Calculated properties

## In2O3 in R-3
DD-r2SCANH results
computed minimum direct band gap: 3.723 eV
measured: In2O3 (Ia-3): band gap = 2.6 eV

## tetragonal Al in I4/mmm, No. 139
r²SCAN results
D_calc: 2.751 g/cm^3
average distance from each atom to its closest neighbor: 2.789 Å
lattice parameter a: 3.414 Å
lattice parameter c: 2.796 Å
mean bond length between the Al site and its 10 nearest neighbours: 2.791 Å
measured: Al (fcc, Fm-3m): density = 2690 kg/m³, or 2.69 g/cm³

## 3R-CuInO₂, [11-20], [1-100] shear strain component = +1.2%
LDA results
E_strain: 0.314 meV/atom
shearing stress (τ): 0.623 GPa

## orthorhombic HfSnGe₂O₈ in Cmmm, No. 65
GGA-PBEsol results
computed E_g: 1.76 eV

## Na2Ga2O2SSe in Pm
MACE-MPA-0 (machine-learned potential) results
remark: without LO-TO splitting
highest-frequency Γ mode without LO–TO splitting: 647 cm⁻¹

## rhombohedral SrVF₆ in R-3m, No. 166, -1% biaxial strain parallel to (11-20)
SevenNet-l3i5+D3(BJ) (machine-learned potential) results
volume per atom: 13.0 Å3/atom

## tetragonal AlGaPN in I-4m2, No. 119
LDA (VWN) results
remark: doubtful: it includes the strain energy of another functional's geometry
ΔH_mix relative to Ga₂PN (P4/mmm) and Al₂PN (P4/mmm): 11.69 meV/atom

## orthorhombic Sc₂Pd₂LiAu in Amm2, No. 38
HSE12s results
volume per atom: 17.4 Å3/atom

## Mg2YSi2 in P4/mmm, -0.8% biaxial strain in the (001) plane
HSEsol results
average DOS within approximately ±0.2 eV of the Fermi level: 0.254 states/eV per atom
E_strain: 1.580 meV/atom
mean in-plane stress σ_∥ (positive = tensile): -1.524 GPa

## Cu2GeO3 in Cc
MACE-MPA-0+D3(BJ) (machine-learned potential) results
K_0: 70 GPa

## rhombohedral Sn₂TiSe₆ in R-3, No. 148
HSE06+D3(BJ) results
remark: without LO-TO splitting
highest-frequency Γ mode without LO–TO splitting: 284 cm⁻¹

## rhombohedral ordered Sn₀.₂Ge₀.₄Si₀.₄ in R3m, No. 160
SevenNet-l3i5 (machine-learned potential) results
G_VRH: 29.00 GPa
isotropic Young's modulus in the Voigt–Reuss–Hill (VRH) scheme: 74.79 GPa
elastic stiffness coefficient c11: 99.95 GPa
elastic stiffness coefficient c12: 39.95 GPa
elastic stiffness coefficient c13: 37.81 GPa
elastic stiffness coefficient c33: 102.0 GPa

## tetragonal V₂In in I4/mmm, No. 139
GGA-PBEsol results
K_0: 147 GPa

## trigonal Ti₄PtS₅Se₅ in P3m1, No. 156
r2SCAN+rVV10 results
average DOS within approximately ±0.4 eV of the Fermi level: 0.264 states/eV per atom

## rhombohedral Ca₂PdPt₃ in R-3m, No. 166
GGA-PBEsol results
D_calc: 11.67 g/cm^3
average distance from each atom to its closest neighbor: 2.840 Å
lattice parameter a: 5.373 Å
lattice parameter c: 13.18 Å
mean bond length between the Pd site and its 6 nearest neighbours: 2.689 Å

## rhombohedral Hf₂Mn₃Ir in R-3m, No. 166, -2% biaxial strain parallel to (11-20)
r²SCAN results
remark: not the ground state
(11-20) out-of-plane strain: 0.928 %